1. diamond (C), substitutional W, charge +1, spin 1/2, about D2d symmetry, nucleus: W with 12 C at 1.86 to 2.60 Å, part of the defect and with the most spin: HSE06 hybrid DFT (remark: transition-metal guests' couplings missed their lab check; much of the isotropic part may be the PAW potential's error; the PAW potential made test molecules' isotropic parts too large; the orbital term is left out, and may be large; the isotropic part lacks core polarization; in a test radical the isotropic part was over 25% off the all-electron value) ¹⁸³W isotropic hyperfine coupling constant -80.6 MHz